{"compound": "LaRuSi3", "space_group": "I4mm", "method": "r2SCAN", "volume [A^3/atom]": 18.1}
{"compound": "Sr₄Pd₃PtAs₄", "space_group": "C2, #5", "method": "r2SCAN", "average distance d_avg from Pt to the 3 nearest atoms [Å]": 2.478, "average distance d_avg from Pd to the 3 nearest atoms [Å]": 2.505}
{"compound": "La₄Cu₃Ge", "space_group": "Pmm2, #25", "system": "+1.6% biaxial strain in the (001) plane", "method": "PET-MAD-S 1.6 (machine-learned potential)", "remark": "without LO-TO splitting", "maximum zone-center phonon frequency (no LO-TO splitting) [1/cm]": 168}
{"compound": "Cs3Rb3Au4I2", "space_group": "C2/m", "method": "rev-vdW-DF2", "formation enthalpy [eV atom⁻¹]": -0.75}